hafnium at the Σ5 (210)[001] symmetric tilt grain boundary in fcc rhodium, Rh substitutional site, 2.8 Å off the boundary plane, 1 solute/0.81 nm² by DFT (r2SCAN) (remark: this method missed its lab check) → impurity segregation energy with respect to the substitutional position in bulk Rh (negative = attractive) -0.18 eV